Computed values

Task: estimate the BEEF-vdW result for monoclinic Hf2ZrTe3S2Se (space group Cm).
Answer: electronic density of states near the Fermi level (within about 0.4 eV) 0.221 states/eV per atom and ΔE_mix vs. Cm Hf2ZrS5Se and Cm Hf2ZrTe5Se 8.930 meV/atom

Task: estimate the DFT-HSE06 result for orthorhombic Ca2Co4Si2GeSb (space group Amm2).
Answer: electronic density of states near the Fermi level (within about 0.4 eV) 0.232 states/eV per atom and ΔE_mix vs. I4mm CaCo2SiGe and I4mm CaCo2SiSb 10.03 meV/atom